Within DFT-HSE06, a Ga–B defect pair (Ga_Ge–B_Ge) in Ge is found to have a binding energy (positive if they attract) (B_Ge(-1) + Ga_Ge(-1) → B_Ge–Ga_Ge(-2)) of -0.30 eV.